First-principles data

A-type lanthanum oxide, C incorporated on the O sublattice, net spin 0 μB at charge +6 and 1 μB at charge +5, in a metastable form at charge +6
functional: DFT-r2SCAN
remark: one charge is never the lowest (negative U); an unsure charge correction; this method missed its lab check
transition level (+6/+5) above Ev: 2.03 eV
transition level (+6/+5) below Ec: 2.20 eV

bare GaN(10-10), F atom (bonded to Xe) of intact adsorbed XeF2, coverage 1.01 per nm²
functional: r2SCAN on r2SCAN+rVV10 geometries
remark: at best metastable, as a reacted form is lower
atoms-in-molecules (AIM) charge on F in the ground state: -0.55 e